Task: estimate the PBE result for a neutral Ga antisite on the Sb site (site 1 of 2) in rhombohedral Ga2PSb (R3m) (32-site supercell).
Answer: mean outward shift of the defect site's first shell of neighbours -0.145 Å and largest shift of a host atom 0.156 Å

Task: estimate the PBE result for a neutral missing C atom (next to 6 Hf) in trigonal AlCHfTa (P-3m1) (32-site supercell).
Answer: mean outward shift of the defect site's first shell of neighbours 0.057 Å and largest shift of a host atom 0.057 Å

Task: estimate the PBE result for a neutral missing Zn atom (next to 4 S) in rhombohedral Cd2S4SeZn3 (R3m) (40-site supercell).
Answer: mean outward shift of the defect site's first shell of neighbours 0.073 Å and largest shift of a host atom 0.103 Å

Q: What does r²SCAN give for a neutral Cl antisite on the I site in tetragonal ClCsIRb (P4mm) (32-site supercell)?
A: The mean outward shift of the defect site's first shell of neighbours is -0.231 Å and the largest shift of a host atom is 0.416 Å.

Task: estimate the r2SCAN+D3(BJ) result for a neutral Hf antisite on the Zr site in trigonal HfSe3TeZr (P3m1) (24-site supercell).
Answer: mean outward shift of the defect site's first shell of neighbours -0.024 Å and largest shift of a host atom 0.025 Å

Task: estimate the PBEsol result for a neutral missing Ni atom (site 3 of 3) in hexagonal Al2HfNi2Zr (P-62m) (36-site supercell).
Answer: mean outward shift of the defect site's first shell of neighbours -0.119 Å and largest shift of a host atom 0.124 Å

Task: estimate the PBEsol result for a neutral missing Zr atom (site 3 of 3) in trigonal CN2Zr3 (P-3m1) (36-site supercell).
Answer: mean outward shift of the defect site's first shell of neighbours 0.105 Å and largest shift of a host atom 0.113 Å

Task: estimate the PBEsol result for a neutral missing Pd atom (site 1 of 2) in D022 NbPd3 (36-site supercell).
Answer: mean outward shift of the defect site's first shell of neighbours -0.041 Å and largest shift of a host atom 0.045 Å

Task: estimate the PBEsol result for a neutral Se antisite on the Ni site in tetragonal AlLiNi4Se8 (I-4m2) (28-site supercell).
Answer: mean outward shift of the defect site's first shell of neighbours 0.211 Å and largest shift of a host atom 0.236 Å

Task: estimate the PBE+D3(BJ) result for a neutral Se antisite on the S site in trigonal Hf3SSe4Te (P3m1) (36-site supercell).
Answer: mean outward shift of the defect site's first shell of neighbours 0.033 Å and largest shift of a host atom 0.037 Å

Task: estimate the PBE result for a neutral missing Te atom in rhombohedral PbSSnTe (R3m) (28-site supercell).
Answer: mean outward shift of the defect site's first shell of neighbours -0.092 Å and largest shift of a host atom 0.403 Å

Q: What does PBE give for a neutral missing N atom in zinc-blende BN (32-site supercell)?
A: The mean outward shift of the defect site's first shell of neighbours is 0.056 Å and the largest shift of a host atom is 0.056 Å.

Q: What does PBE+D3(BJ) give for a neutral missing Ga atom (site 4 of 8) in trigonal Ga2SeTe (P3m1) (48-site supercell)?
A: The mean outward shift of the defect site's first shell of neighbours is -0.363 Å and the largest shift of a host atom is 1.435 Å.

Q: What does PBEsol give for a neutral missing Li atom (next to 8 Li) in cubic Li3Sb (Fm-3m) (32-site supercell)?
A: The mean outward shift of the defect site's first shell of neighbours is -0.147 Å and the largest shift of a host atom is 0.147 Å.

Task: estimate the PBE result for a neutral Pd antisite on the Ge site (next to 3 Ir, 1 Ni and 5 Pd) in monoclinic Ge2IrNiPd2 (P21/m) (24-site supercell).
Answer: mean outward shift of the defect site's first shell of neighbours 0.073 Å and largest shift of a host atom 0.473 Å

Task: estimate the r²SCAN result for a neutral Sb antisite on the Ga site in rhombohedral GaIn3P3Sb (R3m) (32-site supercell).
Answer: mean outward shift of the defect site's first shell of neighbours 0.224 Å and largest shift of a host atom 0.357 Å

Q: What does PBEsol give for a neutral missing Li atom in layered CoLiO2 (R-3m) (28-site supercell)?
A: The mean outward shift of the defect site's first shell of neighbours is 0.047 Å and the largest shift of a host atom is 0.081 Å.

Q: What does PBEsol give for a neutral missing N atom in cubic Al3InN4 (P-43m) (32-site supercell)?
A: The mean outward shift of the defect site's first shell of neighbours is 0.001 Å and the largest shift of a host atom is 0.401 Å.

Task: estimate the PBEsol result for a neutral Si-on-Ni antisite in CoNiSi4 (R-3m) (24-atom cell).
Answer: mean outward shift of the defect site's first shell of neighbours 0.094 Å and largest shift of a host atom 0.096 Å

Task: estimate the PBEsol result for a neutral Ge antisite on the Si site (next to 2 Ge and 2 Si) in monoclinic Ge2Si (C2/m) (36-site supercell).
Answer: mean outward shift of the defect site's first shell of neighbours 0.040 Å and largest shift of a host atom 0.041 Å

Task: estimate the r²SCAN result for a neutral missing Al atom (site 3 of 6) in orthorhombic Al12Mo2NbTa (Pmmm) (32-site supercell).
Answer: mean outward shift of the defect site's first shell of neighbours -0.053 Å and largest shift of a host atom 0.138 Å

Task: estimate the r²SCAN result for a neutral missing Ti atom in tetragonal O4TiZn2 (28-site supercell).
Answer: mean outward shift of the defect site's first shell of neighbours 0.264 Å and largest shift of a host atom 0.407 Å

Task: estimate the PBEsol result for a neutral Al antisite on the Ag site in hexagonal AgAl (P-6m2) (36-site supercell).
Answer: mean outward shift of the defect site's first shell of neighbours 0.001 Å and largest shift of a host atom 0.019 Å

Q: What does PBEsol give for a neutral Sb vacancy (site 2 of 4) in In5AlSb6 (Pmm2) (24-atom cell)?
A: The mean outward shift of the defect site's first shell of neighbours is -0.140 Å and the largest shift of a host atom is 0.648 Å.

Q: What does PBE+D3(BJ) give for a neutral missing Se atom in trigonal Mo2S2SeTe (P3m1) (24-site supercell)?
A: The mean outward shift of the defect site's first shell of neighbours is -0.032 Å and the largest shift of a host atom is 0.045 Å.

Q: What does PBEsol give for a neutral missing Ga atom (site 1 of 3) in trigonal Al2Ga3InN6 (P3m1) (36-site supercell)?
A: The mean outward shift of the defect site's first shell of neighbours is 0.201 Å and the largest shift of a host atom is 0.295 Å.

Task: estimate the PBE result for a neutral missing Si atom (site 3 of 4) in monoclinic Ge3Si7 (C2) (40-site supercell).
Answer: mean outward shift of the defect site's first shell of neighbours -0.232 Å and largest shift of a host atom 0.327 Å

Task: estimate the PBE result for a neutral missing Al atom (site 1 of 3) in rhombohedral Al3CrO6 (R3) (40-site supercell).
Answer: mean outward shift of the defect site's first shell of neighbours 0.172 Å and largest shift of a host atom 0.229 Å

Q: What does PBEsol give for a neutral missing Pb atom in tetragonal AlNbO6Pb2 (P4/mmm) (30-site supercell)?
A: The mean outward shift of the defect site's first shell of neighbours is 0.044 Å and the largest shift of a host atom is 0.481 Å.

Task: estimate the PBEsol result for a neutral Zn-on-Mg antisite in MgZnO2 (P-6m2) (32-atom cell).
Answer: mean outward shift of the defect site's first shell of neighbours 0.016 Å and largest shift of a host atom 0.040 Å

Task: estimate the PBEsol result for a neutral missing Si atom (site 1 of 3) in monoclinic O2Si (C2) (24-site supercell).
Answer: mean outward shift of the defect site's first shell of neighbours -0.095 Å and largest shift of a host atom 0.798 Å

Task: estimate the PBE result for a neutral Zr-on-Hg antisite in Zr4CuHg (P4/mmm) (24-atom cell).
Answer: mean outward shift of the defect site's first shell of neighbours -0.004 Å and largest shift of a host atom 0.045 Å